Relaxed structures from a DFT study of a Ge vacancy near the interface of SiO2 on Si0.75Ge0.25(110) strained to Si

They can include metastable forms and reference structures, such as a clean host or a free molecule. Learned potentials proposed many of the starting structures, and made any amorphous part.

A periodic cell (Ge23H6O73Si128), relaxed in r2SCAN:
230
Lattice="10.8886 0 0 0 11.5491 0 -0.1192 0.8476 31.2664" pbc="T T T"
Si 1.5 4.059 0.524
Si 1.529 0.3 0.643
Si 7.973 2.141 0.627
Si 7.997 6.071 0.628
Si 2.87 6.002 0.667
Si 1.491 7.88 0.657
Si 2.761 9.857 0.736
Si 6.653 0.204 0.845
Si 2.918 2.189 0.794
Si 6.729 4.117 0.845
Si 8.092 9.921 0.808
Si 6.731 8.018 0.852
Si 0.05 0.261 2.539
Si 9.535 2.157 2.465
Si 0.053 4.08 2.466
Si 9.534 5.99 2.47
Ge 0.057 7.915 2.588
Si 9.574 9.887 2.627
Si 4.064 5.999 2.701
Si 4.032 9.867 2.728
Si 5.393 0.212 2.794
Si 4.089 2.147 2.803
Ge 5.456 4.084 2.826
Ge 5.434 7.95 2.813
Si 8.219 2.134 4.486
Si 1.339 4.103 4.501
Si 8.26 5.989 4.516
Si 1.298 0.214 4.583
Si 6.838 0.231 4.633
Si 2.727 5.989 4.609
Si 1.357 7.889 4.631
Ge 8.244 9.848 4.628
Ge 2.675 2.145 4.676
Si 6.915 4.072 4.678
Si 6.878 7.891 4.689
Ge 2.706 9.847 4.687
Ge 9.54 2.093 6.501
Ge 0.056 4.075 6.521
Si 4.154 5.971 6.509
Si 9.572 6.018 6.489
Si 5.53 0.18 6.59
Ge 4.148 2.131 6.625
Si 5.544 4.069 6.585
Si 0.053 7.909 6.588
Si 5.505 7.903 6.6
Si 4.146 9.827 6.63
Si 9.587 9.818 6.612
Si 0.042 11.722 6.568
Si 8.218 2.091 8.498
Si 1.433 4.013 8.504
Si 6.87 4.007 8.517
Ge 2.806 5.965 8.481
Ge 8.207 5.98 8.452
Si 1.424 7.91 8.527
Si 8.242 9.814 8.547
Si 6.875 11.72 8.518
Si 2.802 2.121 8.588
Si 6.834 7.93 8.552
Si 2.824 9.789 8.604
Ge 1.424 11.729 8.557
Si 9.584 2.084 10.431
Si 0.087 3.979 10.43
Si 4.2 5.981 10.413
Ge 9.649 5.958 10.417
Si 4.128 2.079 10.529
Ge 5.523 4.014 10.484
Si 0.119 7.923 10.496
Si 5.536 7.899 10.515
Si 9.616 9.801 10.483
Ge 5.531 11.682 10.501
Si 4.12 9.764 10.61
Si 0.072 11.716 10.561
Si 8.215 2.077 12.347
Ge 2.794 5.957 12.302
Si 1.428 3.993 12.365
Ge 8.252 5.933 12.4
Si 2.781 2.079 12.455
Si 6.855 3.99 12.463
Si 1.439 7.9 12.476
Si 6.887 7.875 12.451
Ge 8.37 9.736 12.529
Si 1.451 11.693 12.532
Si 6.923 11.693 12.454
Si 2.829 9.789 12.64
Ge 9.599 2.051 14.269
Si 0.083 3.967 14.286
Si 9.705 5.918 14.283
Ge 4.125 6.014 14.326
Si 5.537 11.762 14.344
Si 4.097 2.074 14.404
Si 5.447 4.011 14.365
Si 5.579 7.902 14.391
Si 0.381 7.639 14.565
Si 9.779 9.598 14.553
Si 4.258 9.808 14.635
Ge 0.126 11.631 14.569
Si 2.423 6.228 15.982
Ge 8.233 2.201 16.237
Si 1.466 4.099 16.167
Ge 8.291 5.982 16.167
Si 6.893 11.787 16.231
Si 6.795 4.111 16.259
Si 6.88 7.871 16.347
Si 8.178 9.823 16.266
Si 2.768 2.129 16.377
Si 1.178 11.905 16.751
Si 4.099 9.754 17.126
Si 1.931 9.919 17.936
Si 3.789 6.12 17.978
Si 9.73 6.193 18.025
Si 5.316 11.671 17.97
Si 0.221 4.32 18.122
Si 5.357 4.266 18.13
Si 5.306 7.895 18.113
Si 4.194 2.19 18.237
Si 9.501 2.611 18.208
Si 0.007 8.358 18.331
Si 9.302 10.081 18.27
Si 10.472 0.548 18.548
O 8.314 3.188 19.189
O 8.682 5.905 19.303
O 3.001 6.155 19.431
O 5.997 11.322 19.425
H 3.333 2.104 19.456
O 6.258 4.726 19.46
O 2.231 10.41 19.51
O 1.049 4.418 19.562
O 8.292 10.024 19.571
O 5.83 7.873 19.7
Si 7.84 4.602 19.819
O 0.18 11.865 20.081
Si 1.888 5.517 20.424
Si 7.148 10.782 20.415
Si 0.093 8.056 20.643
Si 1.241 10.823 20.746
O 0.98 6.723 21.011
H 9.625 7.839 21.157
Si 5.926 8.198 21.287
O 0.629 9.441 21.339
O 7.746 11.99 21.311
O 8.125 4.438 21.379
O 6.517 9.695 21.418
O 2.54 4.743 21.673
O 4.463 8.218 21.994
O 1.922 11.577 21.98
O 6.851 7.219 22.241
O 3.029 2.254 22.556
O 4.923 4.109 22.569
Si 3.326 3.838 22.73
Si 7.59 0.911 22.856
Si 8.661 4.723 22.857
O 6.533 2.114 22.958
O 9.123 6.274 23.007
Si 2.059 1.112 23.171
O 9.899 3.786 23.272
Si 7.979 7.344 23.441
O 9.013 1.328 23.476
O 0.675 1.801 23.642
Si 6.047 3.512 23.581
Si 4.336 8.403 23.603
O 8.297 8.934 23.581
O 6.973 11.264 23.72
O 7.353 4.442 23.788
Si 10.116 2.364 24.032
O 3.103 9.354 23.993
O 4.055 6.93 24.232
O 5.716 9.025 24.201
O 2.911 4.158 24.275
Si 7.135 9.803 24.341
O 2.69 11.898 24.463
H 0.328 9.391 24.818
O 0.75 10.249 24.903
O 5.321 3.356 25.029
O 7.749 6.934 25.023
Si 2.358 10.393 24.994
O 9.938 2.586 25.636
Si 3.874 3.869 25.558
Si 3.558 6.747 25.766
O 1.949 6.958 25.852
O 7.528 10 25.898
O 10.241 7.214 26.115
Si 8.751 6.544 26.246
O 9.008 4.946 26.29
O 3.986 5.292 26.333
H 6.622 0.764 26.503
O 3.252 2.73 26.503
O 2.869 10.133 26.519
O 4.302 7.907 26.594
Si 9.403 3.488 26.873
Si 0.753 7.076 26.928
Si 6.751 10.937 26.983
O 5.308 10.3 27.237
Si 4.041 9.335 27.308
O 8.105 2.84 27.601
O 8.093 7.088 27.615
O 1.386 1.338 27.802
Si 2.654 2.325 27.937
O 0.8 5.83 27.934
O 1.016 8.359 27.863
O 10.485 3.6 28.084
O 7.513 10.911 28.409
O 9.89 12.06 28.57
O 2.162 3.682 28.683
O 9.705 9.453 28.716
O 3.752 1.537 28.834
Si 0.755 4.477 28.792
O 7.406 4.983 28.93
O 3.838 8.923 28.87
Si 7.467 3.383 28.988
Si 7.419 6.584 28.986
Si 0.564 12.148 28.978
O 5.944 2.876 29.094
O 5.907 7.163 29.075
Si 0.38 9.21 29.063
O 1.139 10.64 29.143
Si 8.951 10.838 29.089
Si 4.815 2.087 29.921
Si 4.755 8.003 29.851
O 8.337 2.919 30.291
O 8.319 7.014 30.28
O 0.696 1.34 30.417
O 0.512 4.804 30.365
O 0.512 8.521 30.519
O 3.779 6.971 30.635
O 8.864 10.912 30.696
O 5.531 0.917 30.78
O 4.009 3.062 30.929
O 5.516 8.987 30.885
H 3.599 10.73 30.874
H 5.62 5.012 31.007

A periodic cell (Ge23H6O73Si128, charge +3, net moment 1 μB), relaxed in r2SCAN:
230
Lattice="10.8886 0 0 0 11.5491 0 -0.1192 0.8476 31.2664" pbc="T T T"
Si 1.492 4.092 0.541
Si 1.493 0.335 0.605
Si 7.937 2.161 0.635
Si 7.963 6.087 0.645
Si 1.453 7.909 0.636
Si 2.858 6.029 0.674
Si 2.728 9.883 0.7
Si 2.907 2.207 0.78
Si 6.676 4.145 0.84
Si 6.697 8.057 0.845
Si 8.08 9.95 0.792
Si 6.615 0.228 0.859
Si 0.008 0.297 2.502
Si 9.486 2.206 2.464
Si 0.016 4.115 2.459
Si 9.486 6.033 2.481
Ge 0.016 7.947 2.567
Si 9.528 9.932 2.621
Si 4.015 6.058 2.716
Si 3.969 9.913 2.701
Si 5.342 0.239 2.798
Si 4.036 2.191 2.803
Ge 5.407 4.118 2.816
Ge 5.395 7.991 2.809
Si 1.227 0.272 4.543
Si 8.152 2.183 4.467
Si 1.274 4.162 4.491
Si 8.195 6.037 4.505
Si 6.77 0.289 4.632
Si 2.665 6.037 4.609
Si 1.286 7.946 4.608
Ge 8.182 9.895 4.607
Ge 2.61 2.187 4.662
Si 6.844 4.134 4.677
Si 6.809 7.951 4.693
Ge 2.643 9.888 4.656
Si 10.846 0.23 6.517
Ge 9.453 2.167 6.485
Ge -0.025 4.131 6.5
Si 4.066 6.039 6.517
Si 9.489 6.084 6.478
Si 5.446 0.245 6.578
Ge 4.06 2.204 6.611
Si 5.456 4.133 6.568
Si 5.421 7.962 6.595
Si 10.854 7.967 6.553
Si 4.064 9.897 6.591
Si 9.5 9.887 6.589
Ge 8.108 6.045 8.43
Ge 1.323 0.267 8.492
Si 6.777 0.256 8.507
Si 8.117 2.171 8.479
Si 1.313 4.095 8.497
Si 6.764 4.09 8.503
Ge 2.701 6.033 8.48
Si 1.327 7.988 8.48
Si 6.738 8.002 8.549
Si 2.72 9.866 8.535
Si 8.137 9.886 8.512
Si 2.695 2.205 8.557
Si 9.447 2.166 10.424
Si 10.847 4.058 10.425
Ge 9.523 6.047 10.411
Si 4.069 6.074 10.429
Si -0.017 8 10.42
Si 9.5 9.898 10.435
Si 4.005 2.187 10.497
Ge 5.407 4.11 10.467
Si 5.418 7.977 10.504
Si 4.018 9.856 10.509
Ge 5.401 11.79 10.469
Si 10.841 11.813 10.468
Ge 2.663 6.03 12.339
Si 2.678 2.17 12.43
Si 8.084 2.153 12.367
Si 1.304 4.076 12.353
Si 6.759 4.083 12.433
Ge 8.097 6.052 12.382
Si 1.325 8.007 12.377
Ge 8.153 9.881 12.409
Si 1.33 11.8 12.389
Si 6.716 7.999 12.483
Si 2.691 9.893 12.468
Si 6.712 11.793 12.469
Si 10.721 7.977 14.153
Si 4.047 2.151 14.349
Ge 9.486 2.203 14.279
Si -0.002 4.118 14.29
Si 9.518 6.032 14.328
Ge 4.108 6.072 14.295
Si 5.429 4.042 14.374
Si 9.478 9.903 14.437
Si 5.326 11.74 14.403
Ge 0.025 11.801 14.389
Si 5.402 8.043 14.456
Si 3.866 9.822 14.535
Si 1.441 4.041 16.145
Si 2.838 5.853 16.24
Ge 8.107 6.098 16.225
Si 2.834 2.122 16.342
Ge 8.186 2.178 16.301
Si 6.781 4.115 16.278
Si 8.077 9.915 16.317
Si 6.723 11.816 16.278
Si 6.683 8.031 16.445
Si 1.301 11.845 16.42
Si 2.434 9.757 16.603
Si 9.71 6.077 17.961
Si 0.148 8.187 18.017
Si 0.232 4.221 18.079
Si 9.64 2.415 18.21
Si 5.512 4.163 18.244
Si 4.024 6.018 18.218
Si 9.475 10.018 18.183
Si 5.43 11.769 18.233
Si 4.167 2.213 18.308
Si 5.285 7.966 18.434
Si -0.06 11.913 18.351
Si 3.907 9.952 18.469
O 8.781 5.711 19.289
O 8.605 2.949 19.362
H 3.231 2.212 19.469
O 1.078 4.334 19.491
O 6.46 11.618 19.493
O 6.471 4.405 19.557
O 3.156 5.93 19.589
O 8.585 10.035 19.572
O 0.875 11.665 19.673
O 6.083 7.662 19.845
Si 8.057 4.382 19.911
O 3.107 10.289 19.866
Si 0.341 7.979 20.383
Si 1.924 5.343 20.454
Si 7.475 10.815 20.469
Si 1.738 10.703 20.665
H 9.802 7.911 20.755
O 1.032 6.607 20.912
O 0.978 9.319 21.024
O 6.693 9.698 21.322
Si 6.109 8.191 21.383
O 8.377 4.369 21.454
O 8.115 11.91 21.46
O 2.468 4.55 21.725
O 4.621 8.261 22.02
O 1.94 11.498 22.028
O 6.988 7.228 22.353
O 4.96 4.038 22.549
O 3.127 2.134 22.596
Si 3.374 3.725 22.764
O 6.676 2.111 22.905
Si 7.734 0.897 22.952
Si 8.778 4.722 22.962
O 9.24 6.281 23.085
Si 2.108 1.038 23.217
O 9.99 3.793 23.45
Si 8.105 7.351 23.548
Si 6.121 3.481 23.556
Si 4.43 8.397 23.633
O 9.08 1.327 23.701
O 0.748 1.78 23.67
O 8.395 8.948 23.686
O 7.017 11.255 23.744
O 7.392 4.463 23.777
O 3.171 9.323 23.991
Si 10.225 2.355 24.168
O 4.135 6.915 24.233
O 2.973 4.085 24.296
O 5.798 9.023 24.252
Si 7.205 9.816 24.414
O 2.708 11.83 24.516
H 0.339 9.303 24.874
O 0.777 10.157 24.872
O 5.394 3.298 25.004
Si 2.379 10.315 25.004
O 7.816 6.916 25.098
Si 3.962 3.827 25.565
O 10.097 2.568 25.774
Si 3.643 6.721 25.77
O 2.035 6.953 25.883
O 7.56 10.047 25.972
O 10.307 7.181 26.128
O 9.061 4.919 26.347
O 4.076 5.26 26.319
Si 8.823 6.518 26.306
H 6.571 0.793 26.538
O 3.339 2.71 26.538
O 2.868 10.046 26.531
O 4.393 7.876 26.606
Si 9.457 3.471 26.95
Si 0.821 7.058 26.938
Si 6.73 10.973 27.027
Si 4.067 9.294 27.311
O 5.304 10.297 27.278
O 8.127 2.83 27.633
O 8.17 7.076 27.673
O 1.402 1.337 27.779
Si 2.677 2.312 27.94
O 0.868 5.806 27.936
O 1.013 8.348 27.883
O 10.484 3.6 28.202
O 7.483 10.968 28.462
O 9.886 12.079 28.551
O 2.187 3.657 28.712
O 9.681 9.477 28.728
Si 0.796 4.476 28.818
O 3.741 1.509 28.869
O 3.824 8.88 28.87
Si 0.562 12.158 28.945
Si 7.466 3.381 28.999
O 7.408 4.981 28.979
Si 7.44 6.581 29.011
Si 0.359 9.219 29.049
O 5.943 2.87 29.11
O 5.928 7.162 29.105
O 1.122 10.648 29.149
Si 8.941 10.873 29.088
Si 4.807 2.086 29.926
Si 4.756 7.992 29.85
O 8.321 2.923 30.323
O 8.317 7.028 30.323
O 0.685 1.365 30.385
O 0.541 4.842 30.384
O 0.481 8.528 30.516
O 3.787 6.972 30.671
O 8.868 10.965 30.707
O 5.508 0.916 30.803
H 3.576 10.764 30.847
O 4.015 3.073 30.945
O 5.489 9.003 30.886
H 5.574 5.026 30.999

A periodic cell (Ge23H6O73Si128), relaxed in r2SCAN:
230
Lattice="10.8886 0 0 0 11.5491 0 -0.1192 0.8476 31.2664" pbc="T T T"
Si 1.508 0.316 0.636
Si 7.941 2.146 0.636
Si 1.5 4.078 0.55
Si 7.968 6.072 0.644
Si 1.469 7.893 0.646
Si 2.854 6.02 0.686
Si 2.735 9.871 0.722
Si 6.628 0.206 0.842
Si 2.905 2.197 0.794
Si 6.694 4.121 0.843
Si 8.075 9.928 0.806
Si 6.712 8.025 0.857
Si 0.01 0.272 2.519
Si 9.498 2.169 2.468
Si 0.019 4.089 2.466
Si 9.5 5.998 2.475
Ge 0.018 7.927 2.568
Si 9.537 9.898 2.631
Si 4.034 6.019 2.714
Si 3.997 9.879 2.714
Si 5.361 0.219 2.789
Si 4.06 2.155 2.803
Ge 5.415 4.097 2.818
Ge 5.402 7.968 2.813
Si 8.169 2.148 4.481
Si 1.293 4.115 4.499
Si 8.212 6.002 4.51
Si 1.247 0.227 4.559
Si 6.791 0.245 4.634
Si 2.675 6.005 4.604
Si 1.306 7.904 4.612
Ge 8.194 9.861 4.625
Ge 2.624 2.155 4.66
Si 6.867 4.086 4.669
Si 6.832 7.903 4.692
Ge 2.654 9.86 4.658
Si -0.021 0.188 6.533
Ge 9.481 2.11 6.495
Ge -0.003 4.089 6.512
Si 4.088 5.985 6.504
Si 9.514 6.032 6.481
Si 5.466 0.198 6.583
Ge 4.082 2.149 6.612
Si 5.478 4.085 6.562
Si -0.01 7.925 6.561
Si 5.442 7.916 6.594
Si 4.086 9.842 6.594
Si 9.527 9.834 6.606
Ge 8.133 5.994 8.432
Si 8.14 2.112 8.482
Si 1.346 4.03 8.508
Si 6.795 4.026 8.49
Ge 2.73 5.979 8.471
Si 1.35 7.926 8.494
Si 6.764 7.943 8.548
Si 2.749 9.806 8.544
Si 8.167 9.829 8.534
Ge 1.352 11.749 8.508
Si 6.804 11.739 8.516
Si 2.727 2.143 8.57
Si 9.474 2.094 10.429
Si -0.019 3.998 10.432
Si 4.123 5.999 10.399
Ge 9.543 5.985 10.412
Si 0.024 7.932 10.447
Si 4.053 2.106 10.505
Ge 5.45 4.037 10.454
Si 5.458 7.917 10.512
Si 4.045 9.78 10.524
Si 9.529 9.817 10.468
Si -0.025 11.742 10.484
Ge 5.452 11.701 10.499
Ge 2.72 5.971 12.291
Si 2.7 2.108 12.421
Si 8.096 2.074 12.361
Si 1.333 4.021 12.358
Si 6.793 4.021 12.421
Ge 8.145 5.988 12.406
Si 1.339 7.903 12.408
Si 1.36 11.725 12.407
Si 6.753 7.933 12.497
Si 2.702 9.803 12.478
Ge 8.281 9.756 12.521
Si 6.789 11.672 12.5
Si 4.079 2.106 14.333
Ge 9.503 2.09 14.265
Si -0.008 4.013 14.29
Si 5.431 4.024 14.325
Ge 4.078 6.006 14.305
Si 9.596 5.978 14.296
Ge 0.044 11.687 14.412
Si 5.343 11.683 14.403
Si 0.305 7.67 14.508
Si 5.393 7.983 14.45
Si 9.71 9.637 14.527
Si 3.861 9.777 14.563
Si 2.416 6.232 15.977
Si 1.47 4.102 16.111
Si 6.79 4.114 16.218
Ge 8.152 6.079 16.186
Si 2.832 2.18 16.303
Ge 8.177 2.159 16.275
Si 8.145 9.855 16.297
Si 6.77 11.761 16.259
Si 6.703 8.004 16.424
Si 1.309 11.905 16.438
Si 2.392 9.808 16.671
Si 9.733 6.141 17.947
Si 0.217 4.25 18.032
Si 3.827 6.148 17.974
Si 5.416 4.299 18.098
Si 0.157 8.27 18.081
Si 4.2 2.276 18.237
Si 9.601 2.467 18.194
Si 9.466 10.035 18.2
Si 5.449 11.815 18.204
Si 5.227 7.992 18.368
Si 10.795 11.956 18.353
Si 3.917 10.023 18.468
O 8.524 3.048 19.304
O 8.796 5.798 19.292
H 3.281 2.251 19.416
O 6.401 4.593 19.406
O 3.04 6.012 19.415
O 1.023 4.339 19.488
O 6.45 11.695 19.507
O 8.563 10.069 19.589
O 0.839 11.671 19.689
Si 7.969 4.491 19.82
O 5.986 7.652 19.814
O 3.123 10.35 19.89
Si 1.895 5.393 20.367
Si 0.314 8.023 20.418
Si 7.441 10.842 20.453
Si 1.733 10.724 20.659
O 1.008 6.627 20.916
H 9.816 7.977 20.925
O 1.016 9.336 21.087
Si 6.062 8.205 21.33
O 6.638 9.716 21.285
O 8.182 4.437 21.398
O 8.092 11.901 21.487
O 2.529 4.617 21.625
O 4.593 8.285 22.018
O 1.906 11.522 22.04
O 6.954 7.258 22.318
O 4.961 4.044 22.521
O 3.088 2.181 22.563
Si 3.364 3.773 22.697
O 6.656 2.104 22.927
Si 8.697 4.728 22.881
Si 7.707 0.886 22.966
O 9.194 6.271 23.047
Si 2.087 1.081 23.197
O 9.908 3.761 23.316
Si 6.095 3.483 23.548
Si 8.079 7.362 23.504
Si 4.424 8.419 23.624
O 8.388 8.96 23.647
O 9.055 1.299 23.732
O 0.717 1.808 23.656
O 7.364 4.462 23.783
O 6.982 11.252 23.762
O 3.198 9.386 23.993
Si 10.182 2.38 24.125
O 2.952 4.134 24.233
O 4.1 6.942 24.219
H 0.392 9.721 24.215
O 5.799 9.007 24.264
Si 7.203 9.806 24.409
O 2.687 11.878 24.506
O 5.346 3.305 24.985
O 0.817 10.023 25.021
Si 2.402 10.357 25.019
O 7.794 6.944 25.062
Si 3.91 3.848 25.522
O 10.08 2.645 25.724
Si 3.594 6.736 25.748
O 1.988 6.944 25.842
O 7.588 10.03 25.961
O 10.265 7.196 26.137
O 9.005 4.946 26.332
O 4.037 5.274 26.287
Si 8.781 6.547 26.292
H 6.59 0.762 26.541
O 3.267 2.733 26.484
O 2.905 10.13 26.545
O 4.327 7.887 26.598
Si 9.439 3.509 26.932
Si 0.791 7.096 26.915
Si 6.761 10.944 27.03
Si 4.063 9.307 27.325
O 5.343 10.254 27.275
O 8.132 2.83 27.621
O 8.109 7.1 27.65
O 1.383 1.362 27.787
Si 2.66 2.341 27.919
O 0.849 5.852 27.932
O 1.043 8.378 27.853
O 10.481 3.644 28.167
O 7.511 10.944 28.461
O 9.891 12.078 28.577
O 2.183 3.698 28.672
O 9.713 9.473 28.709
O 3.752 1.544 28.817
Si 0.79 4.516 28.808
O 7.41 4.979 28.937
O 3.828 8.893 28.879
Si 7.471 3.378 28.997
Si 7.421 6.579 29.007
Si 0.392 9.227 29.043
Si 0.57 12.169 28.968
O 5.944 2.876 29.095
O 5.904 7.148 29.097
O 1.145 10.662 29.132
Si 8.964 10.853 29.107
Si 4.804 2.093 29.914
Si 4.749 7.987 29.867
O 8.326 2.917 30.31
O 8.313 7.01 30.305
O 0.702 1.367 30.403
O 0.548 4.85 30.376
O 0.515 8.532 30.498
O 3.774 6.963 30.66
O 8.886 10.913 30.718
O 5.509 0.919 30.777
O 3.99 3.064 30.921
O 5.5 8.99 30.889
H 3.571 10.741 30.858
H 5.595 5.016 30.996

A periodic cell (Ge23H6O73Si128), relaxed in r2SCAN:
230
Lattice="10.8886 0 0 0 11.5491 0 -0.1192 0.8476 31.2664" pbc="T T T"
Si 1.51 0.318 0.624
Si 1.503 4.067 0.56
Si 7.959 6.075 0.646
Si 1.459 7.894 0.63
Si 7.932 2.152 0.661
Si 2.842 6.017 0.695
Si 2.727 9.87 0.721
Si 2.907 2.193 0.81
Si 6.68 4.126 0.848
Si 6.706 8.034 0.843
Si 8.077 9.937 0.793
Si 6.626 0.208 0.869
Si -0.005 0.278 2.505
Si 9.483 2.177 2.485
Si 0.003 4.096 2.468
Si 9.484 6.005 2.472
Ge 0.006 7.932 2.559
Si 9.523 9.902 2.626
Si 4.008 6.033 2.73
Si 3.974 9.888 2.719
Si 5.341 0.225 2.804
Si 4.046 2.161 2.82
Ge 5.39 4.11 2.818
Ge 5.383 7.98 2.799
Si 8.138 2.164 4.491
Si 1.267 4.13 4.507
Si 8.179 6.017 4.494
Si 1.217 0.24 4.554
Si 6.764 0.258 4.646
Si 2.648 6.02 4.624
Si 1.278 7.918 4.613
Ge 8.163 9.872 4.614
Ge 2.594 2.168 4.666
Si 6.834 4.103 4.671
Si 6.797 7.917 4.687
Ge 2.625 9.874 4.661
Si 10.819 0.205 6.522
Ge 9.439 2.132 6.507
Ge 10.842 4.113 6.512
Si 4.049 6.005 6.534
Si 9.472 6.053 6.458
Si 5.429 0.218 6.591
Ge 4.042 2.168 6.624
Si 5.44 4.104 6.567
Si 5.404 7.936 6.595
Si 10.836 7.945 6.554
Si 4.048 9.862 6.602
Si 9.481 9.851 6.597
Ge 8.09 6.018 8.401
Si 8.1 2.138 8.501
Si 1.288 4.059 8.514
Si 6.748 4.051 8.5
Ge 2.673 6.006 8.502
Si 1.294 7.955 8.492
Si 2.693 9.833 8.544
Si 8.12 9.857 8.526
Ge 1.291 11.768 8.499
Si 6.757 11.768 8.527
Si 2.649 2.167 8.561
Si 6.719 7.965 8.553
Ge 5.353 4.047 10.437
Si 4.048 6.031 10.449
Ge 9.5 6.011 10.368
Si -0.027 7.971 10.449
Si 3.955 2.136 10.495
Si 9.436 2.12 10.453
Si 10.828 4.026 10.453
Si 5.384 7.948 10.507
Si 3.989 9.814 10.524
Si 9.466 9.858 10.463
Ge 5.361 11.76 10.482
Si 10.831 11.768 10.495
Ge 7.984 5.971 12.258
Si 8.055 2.11 12.383
Si 1.293 4.037 12.391
Si 6.688 4.011 12.389
Ge 2.661 5.995 12.378
Si 1.302 7.954 12.4
Ge 8.097 9.859 12.44
Si 1.351 11.754 12.418
Si 2.679 2.149 12.469
Si 6.665 7.947 12.485
Si 2.691 9.827 12.514
Si 6.657 11.762 12.49
Si 9.413 5.993 14.087
Si 10.748 7.87 14.235
Ge 9.498 2.144 14.285
Si -0.055 4.111 14.308
Si 4.021 2.184 14.438
Si 5.454 4.065 14.381
Ge 4.022 5.997 14.406
Si 9.476 9.823 14.399
Ge 0.032 11.737 14.405
Si 5.397 7.946 14.513
Si 5.27 11.732 14.451
Si 3.878 9.77 14.608
Si 6.957 4.167 16.215
Ge 8.422 6.136 16.209
Ge 8.192 2.123 16.309
Si 1.244 4.095 16.31
Si 2.551 5.996 16.301
Si 0.381 7.001 16.339
Si 8.106 9.884 16.305
Si 6.722 11.774 16.292
Si 2.746 2.24 16.428
Si 1.374 11.895 16.41
Si 6.785 7.959 16.472
Si 2.505 9.867 16.738
Si 0.625 8.613 17.906
Si 5.651 4.264 18.123
Si 9.561 9.995 18.124
Si 4.023 5.993 18.157
Si 9.583 2.162 18.282
Si 4.285 2.307 18.3
Si 10.806 4.119 18.294
Si 0.01 11.848 18.309
Si 5.498 11.811 18.292
Si 5.292 7.951 18.418
Si 4.01 10.016 18.553
O 9.417 4.964 18.745
O 6.759 4.543 19.346
H 3.446 2.384 19.535
O 8.53 2.588 19.502
O 0.991 4.36 19.511
O 6.614 11.68 19.499
O 3.268 5.721 19.591
O 8.705 10.001 19.555
Si 8.299 4.196 19.698
O 0.938 11.644 19.659
O 6.09 7.604 19.841
O 3.157 10.256 19.968
Si 0.461 7.989 20.191
Si 1.949 5.311 20.407
H 9.899 7.777 20.369
Si 7.588 10.79 20.428
Si 1.745 10.669 20.672
O 1.182 6.671 20.809
O 0.919 9.314 21.025
O 8.649 4.588 21.202
Si 6.15 8.185 21.344
O 6.755 9.681 21.258
O 8.239 11.816 21.497
O 2.384 4.52 21.736
O 4.674 8.289 22.016
O 1.861 11.437 22.077
O 7.021 7.244 22.348
O 4.92 3.972 22.425
O 3.085 2.089 22.568
Si 3.339 3.683 22.707
O 6.696 2.079 22.787
Si 8.833 4.769 22.778
Si 7.75 0.862 22.921
O 9.287 6.309 23.069
Si 2.067 1.014 23.215
Si 6.13 3.468 23.395
O 9.957 3.776 23.359
O 7.385 4.486 23.474
Si 8.134 7.354 23.538
Si 4.47 8.404 23.62
O 9.042 1.328 23.747
O 0.713 1.771 23.666
O 8.423 8.955 23.699
O 6.997 11.248 23.727
O 3.231 9.36 23.975
Si 10.194 2.376 24.144
O 4.135 6.923 24.204
H 0.411 9.648 24.234
O 3.01 4.043 24.258
O 5.83 9.003 24.282
Si 7.225 9.819 24.416
O 2.665 11.827 24.53
O 5.467 3.327 24.885
O 0.848 9.917 25.044
Si 2.423 10.295 25.026
O 7.818 6.892 25.073
Si 4.033 3.806 25.502
O 10.1 2.612 25.746
Si 3.647 6.699 25.739
O 2.04 6.898 25.865
O 7.592 10.083 25.965
O 10.296 7.135 26.124
O 9.002 4.899 26.344
O 4.128 5.24 26.255
Si 8.807 6.503 26.303
H 6.47 0.758 26.536
O 3.447 2.685 26.498
O 2.954 10.079 26.541
O 4.385 7.848 26.589
Si 0.82 7.069 26.913
Si 9.456 3.473 26.955
Si 6.744 10.963 27.045
Si 4.095 9.251 27.337
O 5.383 10.186 27.357
O 1.445 1.357 27.745
O 8.154 2.795 27.654
O 8.142 7.075 27.659
O 1.03 8.374 27.829
Si 2.731 2.325 27.896
O 0.869 5.846 27.952
O 10.514 3.621 28.172
O 7.54 11.038 28.446
O 2.231 3.695 28.609
O 9.939 12.106 28.561
O 9.715 9.509 28.697
O 3.771 1.52 28.845
Si 0.831 4.491 28.799
O 7.436 4.959 28.944
O 3.808 8.815 28.875
Si 0.623 12.176 28.933
Si 7.485 3.36 29.02
Si 7.439 6.56 29.012
Si 0.394 9.236 29.018
O 5.955 2.87 29.118
O 5.916 7.116 29.102
O 1.172 10.659 29.096
Si 8.987 10.902 29.096
Si 4.813 2.088 29.939
Si 4.755 7.95 29.873
O 8.333 2.908 30.34
O 8.321 7.002 30.311
O 0.761 1.377 30.366
O 0.591 4.807 30.369
O 0.512 8.545 30.476
O 3.796 6.934 30.695
O 8.891 10.955 30.708
O 5.509 0.916 30.805
O 3.989 3.065 30.932
O 5.502 8.985 30.866
H 3.571 10.737 30.862
H 5.595 5.01 30.991
